Computed values

Q: What does r²SCAN give for aluminum-site silicon (SiAl) in Al₂Ti₅C₃ MAX phase (1 in 8)?
A: The density of states within about 0.4 eV of the Fermi level is 0.317 states/eV per atom.

Task: estimate the BEEF-vdW result for the (010) surface of CoCuInBi (Pmc21) (5.5 Å film) (remark: doubtful: it includes the strain energy of another functional's geometry).
Answer: surface energy 0.34 J/m2

Task: estimate the HSE result for the (10-11) surface of Y4SeS2 (R-3m) (10.0 Å film).
Answer: work function 3.35 eV

Task: estimate the optB88-vdW result for the (110) surface of Ti2MoAu (Fm-3m) (11.1 Å film) (remark: doubtful: it includes the strain energy of another functional's geometry).
Answer: surface energy 2.10 J/m2

Q: What does PBE0 give for copper-site silver (AgCu) in Ta₂CuO₆ (Imm2) (1 in 4)?
A: The calculated gap between filled and empty levels is 0.858 eV and the largest spin moment on one atom is 0.713 μB.

Q: What does r²SCAN give for a neutral vacancy on the zinc sublattice (VZn) in Zn₄ZrY (F4̄3m) (24-atom cell)?
A: The density of states within about 0.4 eV of the Fermi level is 0.873 states/eV per atom.

Q: What does mBEEF give for antimony-site arsenic (AsSb) (site 8 of 8) in ordered In₀.₁₂₅Ga₀.₈₇₅Sb (Cm) (1 in 24) (remark: doubtful: it includes the strain energy of another functional's geometry)?
A: The substitution energy is -0.18 eV.

Q: What does PBEsol+D3(BJ)-ATM give for the (001) face of Ba₂P (Fd3̄m) (13.1 Å film)?
A: The surface energy is 0.46 J/m2.

Task: estimate the vdW-DF-C09 result for a neutral vacancy on the carbon sublattice (VC) (site 1 of 5) in Nb₂Si₃C₅ (P3m1) (40-atom cell, from the pure elements) (remark: doubtful: it includes the strain energy of another functional's geometry).
Answer: formation energy 2.11 eV

Q: What does r²SCAN give for chromium-site vanadium in C11b AlCr₂ (1 in 18)?
A: The substitution energy is -0.38 eV.

Task: estimate the SG4 result for potassium-site sodium (NaK) (next to 6 Bi and 8 K) in Bi₂AuK₅ (R3̄m) (1 in 20).
Answer: substitution energy 0.28 eV

Q: What does GGA-PBEsol give for Cl substituting for N (site 2 of 2) in Nb4Cr4CN3 (Amm2) (1 in 6)?
A: The density of states within about 0.4 eV of the Fermi level is 0.465 states/eV per atom.